When PbGeCS (space group P3m1, no. 156) is calculated with RPBE, the density of states within about 0.2 eV of the Fermi level is 0.500 states/eV per atom and the mean Fermi velocity is 5.443 10⁵ m/s.